{"compound": "cubic cesium gold scandium iodide Cs2AuScI6", "space_group": "Fm-3m, #225", "method": "r2SCAN+rVV10", "highest hole effective mass in any crystal direction [m_0]": 0.60, "energy separation to the next band at the valence band maximum [eV]": 0.00, "minimum energy separation to the next conduction band for states near the CBM [eV]": 0.65, "smallest energy separation to the next band among states near the valence band maximum [eV]": 0.00}
{"compound": "monoclinic Li5SbO5", "space_group": "C2/m, #12", "method": "r²SCAN", "highest hole effective mass in any crystal direction [m_0]": 4.38, "energy separation to the next band at the valence band maximum [eV]": 0.85, "minimum energy separation to the next conduction band for states near the CBM [eV]": 2.07, "smallest energy separation to the next band among states near the valence band maximum [eV]": 0.01, "energy of the lowest opposite-spin conduction state above the conduction band minimum [eV]": 0.00, "magnitude of the exchange splitting of the valence band edge [eV]": 0.00}
{"compound": "tetragonal AgHg2SbBr2", "space_group": "I-42d, #122", "method": "r²SCAN", "highest hole effective mass in any crystal direction [m_0]": 1.49, "energy separation to the next band at the valence band maximum [eV]": 0.35, "minimum energy separation to the next conduction band for states near the CBM [eV]": 2.10, "smallest energy separation to the next band among states near the valence band maximum [eV]": 0.27, "energy of the lowest opposite-spin conduction state above the conduction band minimum [eV]": 0.00, "magnitude of the exchange splitting of the valence band edge [eV]": 0.00}
{"compound": "CaMgTe2", "space_group": "R-3m", "method": "r2SCAN+rVV10", "highest hole effective mass in any crystal direction [m_0]": 0.99, "energy separation to the next band at the valence band maximum [eV]": 0.08, "minimum energy separation to the next conduction band for states near the CBM [eV]": 0.07, "smallest energy separation to the next band among states near the valence band maximum [eV]": 0.00}